Computed values

Task: estimate the r²SCAN+rVV10 result for the reaction Si-C + HCl → Si-Cl + H-C of one molecule with one Si-C bond in hydrogenated a-SiC containing 42 atom % H (Si40C44H60 supercell) (at one 1.95 Å bond picked as typical, with the attacked Si bonded to 1 H and 3 C, and the leaving C to 4 Si at angles of 108°, 109° and 110° to the bond, with the molecule beside it, before it reacts) (remark: the glass is a bond-switching model).
Answer: Si–C distance for the scissile bond (attacked to departing atom) 1.95 Å, distance from the molecule-derived Cl to the attacked Si site 3.54 Å, distance d(Cl–H) between the molecule's Cl and the H being transferred 1.30 Å and distance between the leaving-group carbon and the transferring hydrogen 4.16 Å

Task: estimate the r²SCAN+rVV10 result for the reaction Si-C + H2S → Si-SH + H-C of one molecule with one Si-C bond in H-free a-SiO_xC_y with 9 at.% C (cell composition Si42C10O64) (at one 1.97 Å bond picked for a low product, with the attacked Si bonded to 3 O and 1 C, and the leaving C to 4 Si at angles of 100°, 110° and 111° to the bond, in the product) (remark: the glass is a bond-switching model).
Answer: Si–C distance for the scissile bond (attacked to departing atom) 4.51 Å, distance from the molecule-derived S to the attacked Si site 2.10 Å, distance d(S–H) between the molecule's S and the H being transferred 5.25 Å and distance between the leaving-group carbon and the transferring hydrogen 1.10 Å